DFT (PBEsol) run on ScRu6P4 [P-6m2] finished: mean density of states in a window of roughly ±0.4 eV centred on E_F = 0.468 states/eV per atom
HSE06 hybrid DFT run on Pt5SiBi [P4/mmm], neutral Pt-on-Bi antisite, 28-atom cell (remark: doubtful: the average over energy may be far from the value at the Fermi level itself, and can even change the other way) finished: mean density of states in a window of roughly ±0.4 eV centred on E_F = 0.344 states/eV per atom
TM run on La3Cu4In4 [I-43m] finished: mean density of states in a window of roughly ±0.4 eV centred on E_F = 0.487 states/eV per atom
r²SCAN+SOC run on La2RhPtZn4 [Amm2], neutral vacancy on the La sublattice (17-fold site), 32-atom simulation cell finished: mean density of states in a window of roughly ±0.4 eV centred on E_F = 0.483 states/eV per atom
DFT-LDA run on Ta3Ti2Ru7 [P-3m1] finished: mean density of states in a window of roughly ±0.4 eV centred on E_F = 1.125 states/eV per atom
r2SCAN meta-GGA run on Sr2AuZn5 [P21/m] finished: mean density of states in a window of roughly ±0.4 eV centred on E_F = 0.484 states/eV per atom
HSE06 hybrid DFT run on Hf3Rh2CuGaAl2 [Cm] finished: mean density of states in a window of roughly ±0.4 eV centred on E_F = 0.246 states/eV per atom
AM05 run on Nb2W2Mo3C7 [P3m1], P on the C site (site 1 of 7), 14.3% P substitution finished: mean density of states in a window of roughly ±0.4 eV centred on E_F = 0.347 states/eV per atom